Computed values

[r2SCAN meta-GGA] Tb5Ge3B [P63/mcm, No. 193]: mean Bader atomic volume of terbium = 18.5 Å^3, mean Bader atomic volume of germanium = 32.0 Å^3, mean Bader atomic volume of boron = 18.8 Å^3
[r2SCAN meta-GGA] Cu2Cr3TaS8 [Pmna, No. 53]: mean Bader atomic volume of copper = 13.5 Å^3, mean Bader atomic volume of chromium = 9.7 Å^3, mean Bader atomic volume of tantalum = 11.9 Å^3, mean Bader atomic volume of sulfur = 22.2 Å^3
[r2SCAN+rVV10] Ca2TeBr2 [P-3m1, No. 164]: mean Bader atomic volume of calcium = 14.3 Å^3, mean Bader atomic volume of tellurium = 47.0 Å^3, mean Bader atomic volume of bromine = 41.9 Å^3
[r2SCAN meta-GGA] NbPdZn [Cmcm, No. 63]: mean Bader atomic volume of niobium = 15.3 Å^3, mean Bader atomic volume of palladium = 18.1 Å^3, mean Bader atomic volume of zinc = 12.6 Å^3
[r2SCAN+rVV10] TlTaS4 [C2/c]: mean Bader atomic volume of thallium = 30.1 Å^3, mean Bader atomic volume of tantalum = 12.5 Å^3, mean Bader atomic volume of sulfur = 27.3 Å^3
[r2SCAN meta-GGA] Sr4Pd2Au [Cm, No. 8]: mean Bader atomic volume of strontium = 24.8 Å^3, mean Bader atomic volume of palladium = 40.2 Å^3, mean Bader atomic volume of gold = 43.7 Å^3
[r2SCAN meta-GGA] RuAl12 [Im-3]: mean Bader atomic volume of ruthenium = 36.5 Å^3, mean Bader atomic volume of aluminum = 14.3 Å^3
[r2SCAN+U] Ag3CrF6 [R-3c]: mean Bader atomic volume of silver = 19.1 Å^3, mean Bader atomic volume of chromium = 7.4 Å^3, mean Bader atomic volume of fluorine = 13.1 Å^3
[r2SCAN+rVV10] KTlCdCl6 [P312]: mean Bader atomic volume of potassium = 21.6 Å^3, mean Bader atomic volume of thallium = 17.6 Å^3, mean Bader atomic volume of cadmium = 15.8 Å^3, mean Bader atomic volume of chlorine = 33.5 Å^3
[r2SCAN+U] K2NiF4-type K2FeF4: mean Bader atomic volume of potassium = 19.5 Å^3, mean Bader atomic volume of iron = 9.2 Å^3, mean Bader atomic volume of fluorine = 15.6 Å^3
[r2SCAN+rVV10] KYZnSe3 [Cmcm, No. 63]: mean Bader atomic volume of potassium = 21.5 Å^3, mean Bader atomic volume of yttrium = 14.9 Å^3, mean Bader atomic volume of zinc = 14.1 Å^3, mean Bader atomic volume of selenium = 36.7 Å^3
[r2SCAN+rVV10] Pt2AsTe [R3m, No. 160]: mean Bader atomic volume of platinum = 19.5 Å^3, mean Bader atomic volume of arsenic = 19.2 Å^3, mean Bader atomic volume of tellurium = 25.5 Å^3
[r2SCAN+rVV10] MgBeTe2 [Pmn21, No. 31]: mean Bader atomic volume of magnesium = 7.4 Å^3, mean Bader atomic volume of beryllium = 3.2 Å^3, mean Bader atomic volume of tellurium = 49.6 Å^3
[r2SCAN meta-GGA] MnNiP [P21/m, No. 11]: mean Bader atomic volume of manganese = 10.2 Å^3, mean Bader atomic volume of nickel = 10.7 Å^3, mean Bader atomic volume of phosphorus = 15.3 Å^3
[r2SCAN+rVV10] FrPH2 [Pmmn, No. 59]: mean Bader atomic volume of francium = 46.9 Å^3, mean Bader atomic volume of phosphorus = 35.0 Å^3, mean Bader atomic volume of hydrogen = 11.9 Å^3
[r2SCAN meta-GGA] ZrRhSn [P-62m, No. 189]: mean Bader atomic volume of zirconium = 14.5 Å^3, mean Bader atomic volume of rhodium = 21.8 Å^3, mean Bader atomic volume of tin = 20.7 Å^3
[r2SCAN meta-GGA] Ta3Mn8Si [P3m1]: mean Bader atomic volume of tantalum = 15.4 Å^3, mean Bader atomic volume of manganese = 12.4 Å^3, mean Bader atomic volume of silicon = 16.6 Å^3
[r2SCAN+U] Rb2Mn(HPO4)(H2PO4)F2 [P21, No. 4]: mean Bader atomic volume of rubidium = 25.2 Å^3, mean Bader atomic volume of manganese = 7.8 Å^3, mean Bader atomic volume of hydrogen = 1.2 Å^3, mean Bader atomic volume of phosphorus = 2.8 Å^3, mean Bader atomic volume of oxygen = 16.1 Å^3, mean Bader atomic volume of fluorine = 15.3 Å^3
[r2SCAN+rVV10] SbTe3 [Pmmm, No. 47]: mean Bader atomic volume of antimony = 27.6 Å^3, mean Bader atomic volume of tellurium = 32.6 Å^3
[r2SCAN meta-GGA] Y3Mg3RhCuAl [P-6]: mean Bader atomic volume of yttrium = 17.9 Å^3, mean Bader atomic volume of magnesium = 8.8 Å^3, mean Bader atomic volume of rhodium = 38.2 Å^3, mean Bader atomic volume of copper = 39.4 Å^3, mean Bader atomic volume of aluminum = 40.6 Å^3
[r2SCAN meta-GGA] sodium aurate (NaAuO2) [Cmcm, No. 63]: mean Bader atomic volume of sodium = 8.7 Å^3, mean Bader atomic volume of gold = 18.9 Å^3, mean Bader atomic volume of oxygen = 15.5 Å^3
[r2SCAN meta-GGA] LaMg4Al2 [Cmmm, No. 65]: mean Bader atomic volume of lanthanum = 26.2 Å^3, mean Bader atomic volume of magnesium = 14.2 Å^3, mean Bader atomic volume of aluminum = 41.6 Å^3
[r2SCAN meta-GGA] YZrNi4 [F-43m, No. 216]: mean Bader atomic volume of yttrium = 13.7 Å^3, mean Bader atomic volume of zirconium = 14.7 Å^3, mean Bader atomic volume of nickel = 14.5 Å^3
[r2SCAN meta-GGA] Mn5Si3 [I4mm]: mean Bader atomic volume of manganese = 10.9 Å^3, mean Bader atomic volume of silicon = 13.9 Å^3